First-principles data

With PBEsol on HSE06 geometries, we obtain for a vanadium-for-aluminum substitution in AlN (charge -1, spin 3/2, about C1 symmetry, nucleus: Al with 4 N at 1.84 to 1.90 Å, 3.13 Å from the atom with the most spin) (remark: the isotropic part lacks core polarization) an a_iso(²⁷Al) of 8.91 MHz and a b(²⁷Al) = (A∥ − A_iso)/2 of 0.65 MHz.
With DD-PBE0 on HSE06 geometries, we obtain for a lithium-for-aluminum substitution in sapphire (Al2O3) (charge -1, spin 1/2, about C1 symmetry, nucleus: Al with 6 O at 1.86 to 2.01 Å, 2.01 Å from the atom with the most spin) (remark: the isotropic part lacks core polarization) an a_iso(²⁷Al) of -11.2 MHz and a b(²⁷Al) = (A∥ − A_iso)/2 of 1.00 MHz.